DFT results

In-doped layered hexagonal GaN (25% of cation sites, layers held flat), stress-free, one quasi-random Ga36In12N48 cell | HSE06 on r2SCAN+rVV10 geometries (remark: this method missed its lab check) | computed energy gap (counting any defect levels): 2.09 eV
w-Al₀.₈₃Sc₀.₁₇N:Lu with Lu at 2.08% of cation sites, stress-free, one quasi-random Al39Sc8LuN48 cell | DFT (r2SCAN) (remark: the same calculation in r2SCAN+rVV10 missed its lab check) | kt2 (electromechanical coupling): 11.5 %
hydrogen-containing amorphous carbon (36 at.% H, cell formula C₉₆H₅₄), one CH4 molecule, at one cell's bottleneck, centred 1.65 Å from the nearest atom of the undisturbed glass, closest contact H to H 1.74 Å | r2SCAN+rVV10 (remark: not checked against measurements; the glass is a bond-switching model) | permeation barrier (highest point on the lowest-barrier path through the glass, relative to the free gas): 2.11 eV | E_TS − E_min for diffusion (TS: highest point of the easiest path through the glass, min: lowest-energy site): 2.56 eV | ZPE correction to the activation energy of permeation: 0.16 eV
gaseous WF4Cl⁺, singlet, cation of: chlorotetrafluorotungsten | ωB97X-D3(BJ) | W Hirshfeld charge: 1.12 e | Hirshfeld charge per F atom: -0.08 e | Cl Hirshfeld charge: 0.21 e
a free-standing (110) film of 6 cation layers cut from tetragonal (P42/nmc) HfO2, indexed on a 3.6 × 3.6 × 5.2 Å cell, with 2 × (O added as a peroxide) on each face per 26 Å² cell | r2SCAN+rVV10 (remark: not checked against measurements) | interlayer spacing between cation layers 1 and 2 (numbered from the surface, averaged over both faces): 2.503 angstrom | interlayer spacing between cation layers 2 and 3 (numbered from the surface, averaged over both faces): 2.523 angstrom | interlayer spacing between cation layers 3 and 4 (numbered from the surface, averaged over both faces): 2.523 angstrom
(0001) surface of β-Si₃N₄ with NH₂ and NH coverages of 6.0 and 6.0 nm⁻², N atom (in F4H2MoN; bonded to 2 H and Mo) of the adsorbed product of the step N-MoF5* + NH3 → N-MoF4(NH2)* + HF (earlier: MoF6 binds at N-H and loses F as HF), coverage 0.67 per nm² | r2SCAN+rVV10 (remark: the product may have lower forms) | bonded N–H distance: 1.01 angstrom | bonded N–Mo distance: 1.93 angstrom | vertical offset Δz from the highest non-H atom of the pre-adsorption surface: 2.6 angstrom
aqueous cleavage of the Ge-O bond of Ge(OH)3-OSiH3 (a cluster model of SiGe's oxide) by acetic acid, 3 further explicit waters, etchant at 1 mol/L, associative path | LC-ωPBE-D3(BJ)/SMD//B3LYP-D4 (remark: this method missed its lab check; the change with temperature is unreliable) | log10 of the Eyring rate constant per bond (s⁻¹) at 80 °C and 1 M etchant: 2.9
hcp Ru asymmetric 86° GB (8 9̄ 1 5)/(4 3̄ 1̄ 1̄5) with interstitial C, site ranked 8 of 84 from the most stable by a learned potential, 0.97 solute atoms per nm² | PBEsol + Landauer transport (remark: the same calculation in r2SCAN missed its lab check on pure metals' clean boundaries) | additional specific resistance due to the solute: 0.013 fΩ m² | Sharvin-corrected specific resistance: 0.828 fΩ m² | mean electron reflectance with the (8 9̄ 1 5) grain as the incident side: 54.6 % | mean electron reflectance with the (4 3̄ 1̄ 1̄5) grain as the incident side: 60.4 % | areal Landauer conductance: 0.6939 ×10¹⁵ S/m²
gaseous AcOEt, name: ethyl acetate | ωB97M-V//ωB97X-D3(BJ) | vertical IE: 10.30 eV | adiabatic ionisation potential (AIP): 9.89 eV
surface decomposition of CHC* to C2* + H* on the Si termination of Mo₅Si₃(110) | rev-vdW-DF2 (remark: this method missed its lab check; the barrier may be far too high, as the path may not begin at the reactant's lowest pose) | activation energy (E_a) relative to the adsorbed reactant state: 1.62 eV
clean Mo(110), reaction C2H5S* → C2H4 + SH* at a full inhibitor layer of ethanethiol (bound by EtSH → C2H5S* + ½ H2; 5.9 per nm²), 1.54 nm² cell | transition-state theory on r2SCAN+rVV10 (remark: this method missed its lab check on layers' densities and losses; the loss may only thin the layer; with estimated vibrations) | log₁₀ of the net reaction rate per surface site (s⁻¹) at 150 °C, side reactions ignored: -2.2 | log₁₀ of the net reaction rate per surface site (s⁻¹) at 250 °C, side reactions ignored: 0.8 | log₁₀ of the net reaction rate per surface site (s⁻¹) at 350 °C, side reactions ignored: 2.8 | log₁₀ of the net reaction rate per surface site (s⁻¹) at 450 °C, side reactions ignored: 4.2
SiC in P63mc, Si vacancy at the Si core of the basal 90° Shockley partial, 4H polytype, Burgers vector 1/3⟨1-100⟩, line along ⟨11-20⟩, glide plane (0001), core structure: glide set, with the single-period reconstruction, one defect per 12.3 Å of line | DFT (r2SCAN) (remark: this method missed its lab check in Si; may include the metastable core's own relaxation; a neighbour fills the vacancy at the core or in the bulk) | binding energy to the dislocation in charge state +1 (positive = attractive): 3.90 eV | binding energy to the dislocation in charge state +2 (positive = attractive): 3.73 eV | binding energy to the dislocation in charge state 0 (positive = attractive): 4.42 eV | binding energy to the dislocation in charge state -1 (positive = attractive): 3.65 eV
Cu₄ScSn in F4̄3m, r2SCAN structure | HSE06 + Boltzmann transport with a constant mean free path (remark: the same calculation in r2SCAN missed its lab check; the lattice has imaginary phonons at 295 K in one or more functionals) | Hall carrier density at 295 K from the absolute value of the average Hall coefficient: 2.81 ×10²² cm⁻³ | Hall mobility μ_H at 295 K per nanometer of mean free path: 1.79 cm² V⁻¹ s⁻¹
the gas-phase reaction InMe2(OiPr) + NH3 → InMe(NH2)(OiPr) + CH4 | CCSD(T)//PBE0-D3(BJ) (remark: not checked against measurements; the barrier from the reactants' complex may be much higher) | single-step enthalpy of the transition state relative to separated reactants at 298 K: 89.9 kJ/mol
AlF_ads + H_ads → Al_ads + HF_ads on aluminum-terminated Al₃Ta(110) | harmonic transition-state theory on RPBE//rev-vdW-DF2 (remark: a lower path, on which other bonds change too, may exist) | log10 of the forward rate coefficient in s⁻¹ per surface site at 200 °C, for unit coverages of the reactants: -3.7 | log10 of the forward rate coefficient in s⁻¹ per surface site at 300 °C, for unit coverages of the reactants: -0.8 | log10 of the forward rate coefficient in s⁻¹ per surface site at 400 °C, for unit coverages of the reactants: 1.2 | log10 of the backward rate constant in site⁻¹ s⁻¹ at 300 °C and unit coverages: 8.1
3-layer stack of InSe in AbbA BccB AbbA stacking, sites lettered from the bottom, anions in capitals | r2SCAN+rVV10 (remark: not checked against measurements) | layer-layer binding energy per vdW interface: 14.86 meV/Å² | electrostatic potential offset between vacuum plateaus (top minus bottom): 0.0 mV | perpendicular 2D polarization P_⊥ (positive from bottom to top): 0.000 pC/m
clean Ir(111), surface Ir atom (bonded to 9 Ir, and to N of the adsorbate; 0.1 Å above the adsorbate-free surface's top heavy atom; one of 2 alike) beside intact adsorbed benzotriazole, coverage 0.98 per nm² | RPBE ΔSCF on r2SCAN+rVV10 geometries (remark: its lab check passed, but had no case like this) | Ir 4f7/2 core-level binding energy relative to E_F (calibrated against one experimental peak): 60.55 eV | ΔE_B(Ir 4f7/2) relative to the substrate line: -0.26 eV
added In atom in a-SiOCN (11% H), charge +3, Fermi level at mid-gap, mean over cells' lowest sites | DFT (r2SCAN) (remark: not checked against measurements; the glass is a bond-switching model; the glass settled further in some cells) | formation energy with μ_In = E(bulk In): 7.02 eV | solution energy (atomic In reference): 4.62 eV
hexagonal lanthanum(III) oxide, Mn_La, in its lowest form at each charge | DFT (r2SCAN) (remark: the supercell may bias an open shell's anisotropy; not checked against measurements) | strain derivative of the formation energy in charge state 0 under tensile biaxial strain in the (001) plane: -9 meV/% | lowest slope of formation energy vs. tensile strain among defect orientations, uniaxial stress along [100], charge 0: -39 meV/% | rate of change of the formation energy with uniaxial-stress tensile strain along [100], q = 0, highest value over orientations: 19 meV/%
product complex of the gas-phase reaction HfI4 + Si(OCH3)(OSiH3)3 → Hf(OSi(OSiH3)3)I3 + CH3I, singlet; second reactant: a molecular model of a methoxy group; surface modeled: silica | ωB97X-D3(BJ) | C-I bond distance (bond that forms during the reaction): 2.11 angstrom | MBO(C–I) for the bond formed during the reaction: 1.02
otherwise H-covered Si0.75Ge0.25(001)-2×1, strained to the lattice of Si (−1.0%), reaction B2H6(g) → BH3* + BH3(g) (dissociative adsorption) at the two atoms of one dimer (bare Ge and bare Ge), 2.36 nm² cell | r2SCAN+rVV10 (remark: one random arrangement of the alloy) | zero-point vibrational energy (ZPVE) correction to the adsorption energy of the reactant before it reacts: 0.03 eV | zero-point vibrational energy (ZPVE) correction to the reaction energy between separated reactants and separated products: -0.20 eV
unsupported (110) nanosheet comprising 6 cationic layers of t-ZrO₂ (P42/nmc), indexed on a 3.6 × 3.6 × 5.2 Å cell, at -3% biaxial strain, bare | r2SCAN+rVV10 (remark: not checked against measurements; it may have no barrier to the lower form; only metastable) | ⟨d_M–O⟩ for surface μ_2-O: 2.02 angstrom | average Bader charge of surface O_2c: -1.26 e | ⟨d_M–O⟩ for surface μ_4-O: 2.22 angstrom | average Bader charge of surface O_4c: -1.33 e
gaseous TaCl2(NMe2)⁻, doublet, anion of: dichloro(dimethylamido)tantalum | ωB97X-D3(BJ) (remark: a ground state's spin is unsure) | distance between the central Ta atom and a coordinating Cl atom: 2.355 angstrom | Ta–N distance: 1.989 angstrom | angle Cl-Ta-Cl: 148 degrees | ∠Cl–Ta–N: 106 degrees
2H-tungsten(IV) selenide in P6₃/mmc, Al_W, with the pure elements as reservoirs | rev-vdW-DF2 with HSE06 band edges (remark: not checked against measurements) | ΔH_f (E_F = E_VBM + E_g/2): 2.20 eV | lowest-formation-energy charge state at midgap: -1 e